Simulation summary

formula & space group & theory & result \\
\hline
V4GaSnC2 & P-6m2 & r²SCAN & bulk modulus K 165 GPa \\
RbSrBO3 & P213 & r²SCAN & ρ_calc 3.36 g/cm³; E_compound − E_competing phases 35 meV atom⁻¹; E_coh 5.55 eV per atom \\
Fe3Co4Al & P4/mmm & r²SCAN & atomic volume 11.4 Å³ per atom \\
Ba2Mn2O5 & Imma & r²SCAN & E_form -2.50 eV per atom \\